Simulation summary

Task: estimate the rev-vdW-DF2 result for solid Ti(C9H19O4Si2)2(OSiMe3)2 (C9H19O4Si2 has SMILES C[Si](C)(C)OC(=O)C=C([O-])O[Si](C)(C)C) (molecular crystal, space group C2/c, Z = 2 in the primitive cell, hypothetical structure based on the Zr analogue) (remark: this method missed its lab check on differences between like compounds).
Answer: change in zero-point vibrational energy (ZPVE) upon sublimation -4.7 kJ mol⁻¹